{"formula": "B4PAsSb2", "sg": "Amm2, no. 38", "case": "pressure: 1 GPa", "xc": "TPSS", "atomic volume [Å3/atom]": 15.3}